{"formula": "IrPtGe2", "sg": "No. 31", "case": "9 GPa", "xc": "GGA-PBEsol", "electronic DOS in a window of about ±0.2 eV centered on the Fermi energy [states/eV per atom]": 0.143}